According to HSE06, a neutral Cu vacancy (4-fold site) in tetragonal Ba₂PdCu₃Sb₄ (P-4m2) (30-atom cell) has a DOS near E_F (about ±0.4 eV) of 0.343 states/eV per atom. At the r2SCAN+SOC level, tetragonal CuIn₅ (I4/mcm) shows a DOS near E_F (about ±0.4 eV) of 0.347 states/eV per atom.